| formula | space group | theory | remark | formation energy [eV/atom] |
|---|---|---|---|---|
| AlGaIn2As4 | Cm | r²SCAN+D3(BJ) | doubtful: it includes the strain energy of another functional's geometry | -0.44 |
| MgPb2SeTe2 | I4mm | PET-OMat-S (machine-learned potential) | - | -0.57 |
| PbGe2SeTe2 | P3m1 | GGA-PBEsol | - | -0.22 |
| WS3 | P4/ncc | DFT-LDA | doubtful: it includes the strain energy of another functional's geometry | -0.46 |